Q: What does LDA give for In substituting for Ge (site 7 of 9) in Sn2Ge9Si in P3m1 (1 in 36) (remark: doubtful)?
A: The net spin magnetisation per cell is 0.000 Bohr magnetons and the largest single-site spin moment (m_max) is 0.000 Bohr magnetons.

Task: estimate the SCAN result for S-site Sb in Na2Al2SSe3 in C2 (1 in 6).
Answer: net spin magnetisation per cell 1 Bohr magnetons and largest single-site spin moment (m_max) 0.304 Bohr magnetons

Q: What does r2SCAN+rVV10 give for a neutral O-site vacancy (site 11 of 12) in PbBi3Fe3TiO12 in P1 (40-atom cell) (remark: not the ground state)?
A: The net spin magnetisation per cell is 28 Bohr magnetons and the largest single-site spin moment (m_max) is 3.855 Bohr magnetons.

Task: estimate the vdW-DF2 result for O-site Br (next to 2 Sc and 1 Ta) in wolframite-type ScTaO4 in P2/c (1 in 16).
Answer: net spin magnetisation per cell 1 Bohr magnetons